Q: What does B2GP-PLYP-D3(BJ)//ωB97X-D3(BJ) give for the gas-phase dissociative electron attachment e⁻ + AlCl2(StBu) → AlCl(StBu) + Cl⁻ (remark: not checked against measurements)?
A: The thermochemical threshold at 0 K is 1.42 eV.

Q: What does PBE0-D3(BJ)//ωB97X-D3(BJ) give for the gas-phase ion-pair formation e⁻ + In(iPr)2 → In(iPr)⁺ + iPr⁻ + e⁻ (remark: not checked against measurements)?
A: The thermochemical threshold at 0 K is 7.65 eV.